hydroxylated monoclinic HfO2(001), with 7.6 bridging OH per nm², after adsorbing 1.9 HCl per nm², 1.05 nm² cell
functional: RPBE//r²SCAN+rVV10
ΔE$_{vac}$ vs. the unmodified surface (referenced to the potential deep in the slab): 0.49 eV

initially bare anatase TiO2(101), after replacing 3.4 O per nm² by 2 Br each, 1.16 nm² cell
functional: rev-vdW-DF2//r²SCAN+rVV10
ΔE$_{vac}$ vs. the unmodified surface (referenced to the potential deep in the slab): 0.90 eV

hydroxyl-covered β-Ga$_{2}$O$_{3}$(010) (terminal OH: 5.8/nm², bridging OH: 5.8/nm²) after an uptake of 4.4 HCl/nm², A = 1.37 nm² per surface cell
functional: r²SCAN+rVV10
ΔE$_{vac}$ vs. the unmodified surface (referenced to the potential deep in the slab): 1.17 eV

bare buckled-dimer Ge(100), p(2×2) cell, following fluorine adsorption to 12.5 × 10¹⁴ cm⁻², A = 1.28 nm² per surface cell
functional: RPBE//r²SCAN+rVV10
remark: a rebuilt layer, which a real surface needn't reach; r2SCAN+rVV10 missed its lab check on level shifts
ΔE$_{vac}$ vs. the unmodified surface (referenced to the potential deep in the slab): 2.48 eV

hydroxylated α-Al$_{2}$O$_{3}$(0001) (15.3 nm⁻² bridging OH) with 4.4 nm⁻² adsorbed HCl, A = 1.37 nm² per surface cell
functional: r²SCAN+rVV10
ΔE$_{vac}$ vs. the unmodified surface (referenced to the potential deep in the slab): 2.97 eV

AlN(10-10), with one OH on each top Al and one H on each top N, after replacing 6.5 OH per nm² by Cl, A = 0.93 nm² per surface cell
functional: RPBE//r²SCAN+rVV10
remark: the starting surface has a lower form
ΔE$_{vac}$ vs. the unmodified surface (referenced to the potential deep in the slab): 1.52 eV

silicon (111) surface, fully hydrogen-terminated with one H per top Si atom, after adsorbing 3.5 HF per nm², A = 1.15 nm² per surface cell
functional: r²SCAN+rVV10
remark: a rebuilt layer, which a real surface needn't reach; this method missed its lab check on level shifts
ΔE$_{vac}$ vs. the unmodified surface (referenced to the potential deep in the slab): 0.48 eV

originally pristine β-phase Si$_{3}$N$_{4}$(10$\bar{1}$0) surface that has adsorbed 0.8 HF per square nanometer, A = 1.32 nm² per surface cell
functional: HSE06//r²SCAN+rVV10
remark: a rebuilt layer, which a real surface needn't reach
ΔE$_{vac}$ vs. the unmodified surface (referenced to the potential deep in the slab): -0.09 eV

(111) surface of cubic bixbyite In$_{2}$O$_{3}$, initially clean, following adsorption of 6.8 HCl nm⁻², A = 1.78 nm² per surface cell
functional: HSE06//r²SCAN+rVV10
remark: a rebuilt layer, which a real surface needn't reach
ΔE$_{vac}$ vs. the unmodified surface (referenced to the potential deep in the slab): 1.52 eV

initially bare MgO(100), after replacing 2.8 O per nm² by 2 F each, A = 1.41 nm² per surface cell
functional: HSE06//r²SCAN+rVV10
remark: a rebuilt layer, which a real surface needn't reach
ΔE$_{vac}$ vs. the unmodified surface (referenced to the potential deep in the slab): 0.98 eV